First-principles data

## MnFe3P2 [Pm]
GGA-PBE results
largest atomic spin magnetic moment: 2.850 μB